{"formula": "Pt2TaSe3", "sg": "P21/m, #11", "xc": "r2SCAN+rVV10", "avg. Bader charge (Pt) [e]": -0.33, "avg. Bader charge (Ta) [e]": 1.78, "avg. Bader charge (Se) [e]": -0.37}
{"formula": "UZnCsS3", "sg": "Cmcm, #63", "xc": "r2SCAN+rVV10", "avg. Bader charge (Cs) [e]": 0.82, "avg. Bader charge (Zn) [e]": 0.85, "avg. Bader charge (U) [e]": 1.91, "avg. Bader charge (S) [e]": -1.19}
{"formula": "half-Heusler SnInLi", "xc": "r2SCAN", "avg. Bader charge (Li) [e]": 0.88, "avg. Bader charge (In) [e]": -0.38, "avg. Bader charge (Sn) [e]": -0.51}
{"formula": "Y3Al2Ge2", "sg": "Immm", "xc": "r2SCAN", "avg. Bader charge (Y) [e]": 1.53, "avg. Bader charge (Ge) [e]": -2.38}
{"formula": "Fe7Sn8", "sg": "P2/m", "xc": "r2SCAN", "avg. Bader charge (Fe) [e]": 0.02, "avg. Bader charge (Sn) [e]": -0.01}
{"formula": "Cr2Sc2C3", "sg": "C2/m, #12", "xc": "r2SCAN", "avg. Bader charge (Sc) [e]": 1.67, "avg. Bader charge (Cr) [e]": 0.98, "avg. Bader charge (C) [e]": -1.77}
{"formula": "OsHfP", "sg": "P-62m, #189", "xc": "r2SCAN", "avg. Bader charge (Hf) [e]": 1.73, "avg. Bader charge (Os) [e]": -0.69, "avg. Bader charge (P) [e]": -1.04}
{"formula": "GaNiLa2O6", "sg": "P21/c, #14", "xc": "r2SCAN+U", "avg. Bader charge (La) [e]": 2.16, "avg. Bader charge (Ni) [e]": 1.45, "avg. Bader charge (Ga) [e]": 1.99, "avg. Bader charge (O) [e]": -1.29}
{"formula": "BaPd3In2", "sg": "Cmcm", "xc": "r2SCAN", "avg. Bader charge (Ba) [e]": 1.33, "avg. Bader charge (Pd) [e]": -0.70, "avg. Bader charge (In) [e]": 0.39}
{"formula": "K5OCl", "sg": "C2/c, #15", "xc": "r2SCAN+rVV10", "avg. Bader charge (K) [e]": 0.62, "avg. Bader charge (O) [e]": -1.54, "avg. Bader charge (Cl) [e]": -0.97}
{"formula": "ordered Sn0.5Ge0.5Sb", "sg": "R-3m, #166", "xc": "r2SCAN+rVV10", "avg. Bader charge (Sn) [e]": 0.32, "avg. Bader charge (Ge) [e]": 0.02, "avg. Bader charge (Sb) [e]": -0.17}
{"formula": "GaCuLaCaO5", "sg": "Cm, #8", "xc": "r2SCAN+U", "avg. Bader charge (Ca) [e]": 1.61, "avg. Bader charge (La) [e]": 2.15, "avg. Bader charge (Cu) [e]": 1.15, "avg. Bader charge (Ga) [e]": 1.86, "avg. Bader charge (O) [e]": -1.35}